First-principles data

A (001)-oriented surface of NaCuF₃ in #62 (film thickness 5.4 Å) was studied in r2SCAN meta-GGA, where its ionization energy equals 6.55 eV.
A (110) slab of LiCl (~12 Å thick, outermost Li replaced by Cu) was studied in HSE06 hybrid DFT, where its ionization energy equals 7.38 eV.
A sheet of delta-GaSe in P63mc (1 layer) was studied in PBEsol+D3(BJ), where its ionization energy equals 5.92 eV. In the lab, GaSe (phase not stated) shows an ionisation energy of 5.4 eV.
Within r2SCAN meta-GGA, a (110)-oriented surface of BaCaZnAs₂ in #36 (film thickness 8.4 Å) is found to have an ionization energy of 3.12 eV.
A (11-20)-oriented surface of YScCS in #160 (film thickness 5.3 Å) was studied in WC, where its ionization energy equals 2.89 eV.
Within HISS, a (11-20)-oriented surface of K₆AsBi in #187 (film thickness 8.9 Å) is found to have an ionization energy of 2.73 eV.
The (110) surface of Cs2KCrBr6 in Fm-3m (15.7 Å film) was studied in HSE12, where its ionization energy equals 6.83 eV.
Within SG4, the (11-20) surface of Ba2Ag2AsSb in P-6m2 (7.0 Å film) is found to have an ionization energy of 3.52 eV.